Calculated properties

Cd4SnS5 (I4/mmm, #139) by GGA-PBEsol (remark: without LO-TO splitting) → highest-frequency Γ mode without LO–TO splitting 264 1/cm
ordered SnS0.4Te0.6 (Cm, #8), +2% biaxial strain in the (001) plane by GGA-PBEsol (remark: without LO-TO splitting) → highest-frequency Γ mode without LO–TO splitting 207 1/cm
Cs5AuO2Se (P4/mmm, #123), on the lattice of Cs5AuO2Te by DFT-LDA (remark: without LO-TO splitting) → highest-frequency Γ mode without LO–TO splitting 597 1/cm
InGaS2Se (Cmc2_1, #36), -2.25% uniaxial strain along [010] by HSE06+D3(BJ) (remark: without LO-TO splitting) → highest-frequency Γ mode without LO–TO splitting 401 1/cm
ordered Mg0.2Zn0.8O (I-4, #82) by GGA-PBEsol (remark: without LO-TO splitting) → highest-frequency Γ mode without LO–TO splitting 539 1/cm
ordered Mg0.25Cd0.75O (P-43m, #215) by GGA-PBEsol (remark: without LO-TO splitting) → highest-frequency Γ mode without LO–TO splitting 496 1/cm
CsAg2Cl2I (P21/m) by r2SCAN meta-GGA (remark: without LO-TO splitting) → highest-frequency Γ mode without LO–TO splitting 216 1/cm
Ba2N2F (C2/c, #15) by PET-MAD-S 1.6 (machine-learned potential) (remark: without LO-TO splitting) → highest-frequency Γ mode without LO–TO splitting 1311 1/cm
TiSiC2 (P-4m2, #115), +2.4% uniaxial strain along [100] by r2SCAN meta-GGA (remark: without LO-TO splitting) → highest-frequency Γ mode without LO–TO splitting 758 1/cm
Be2ZnHgS4 (P-42m, #111), +1% biaxial strain in the (001) plane by r2SCAN meta-GGA (remark: without LO-TO splitting) → highest-frequency Γ mode without LO–TO splitting 527 1/cm
Cu2CdSnSe3Te (Cm, #8) by PET-OMAD-S+D3(BJ) (machine-learned potential) (remark: without LO-TO splitting) → highest-frequency Γ mode without LO–TO splitting 228 1/cm
TaMnIrNi (Pmmm), on the lattice of VMnIrNi by GGA-PBEsol (remark: without LO-TO splitting) → highest-frequency Γ mode without LO–TO splitting 305 1/cm
SnGe6Si (P3m1), at 1.5 GPa by GFN1-xTB (tight binding) (remark: without LO-TO splitting) → highest-frequency Γ mode without LO–TO splitting 324 1/cm
hcp Ag (P63/mmc) by r2SCAN meta-GGA (remark: without LO-TO splitting) → highest-frequency Γ mode without LO–TO splitting 161 1/cm
LiRu2Si (Fm-3m, #225) by HSE06 hybrid DFT (remark: without LO-TO splitting) → highest-frequency Γ mode without LO–TO splitting 523 1/cm
Co2Al3 (P-3m1, #164) by GGA-PBEsol (remark: without LO-TO splitting) → highest-frequency Γ mode without LO–TO splitting 392 1/cm